Compound, System, Method, Remark, Atoms-in-molecules (AIM) charge on C in the ground state [e], "net Bader charge of the core-ionized carbon atom, core-hole charge included [e]", Adsorbate's uptake of Bader electrons in response to core ionisation (overstates the charge transfer), Difference between the highest and lowest initial-state C 1s shifts of like atoms [eV]
(101) face of alpha-cristobalite (SiO2) bearing 4.9 OCH3 groups per square nanometer, "C atom (in C2H6In; bonded to 3 H and In; one of 2 alike) of reacted InMe3 (split into C2H6In (on O) and C2H6 (with CH3 from the slab, with no bond to the surface)), adsorbate coverage of 0.61 per nm²", r²SCAN on r²SCAN+rVV10 geometries, other products may be lower, -0.40, -1.23, 0.20, 0.26